Simulation summary

LaBi2O4I (space group P4/mmm), neutral Xe interstitial, pure-element reservoirs, 32-atom supercell
functional: rVV10
remark: doubtful: it includes the strain energy of another functional's geometry
formation enthalpy: 6.90 eV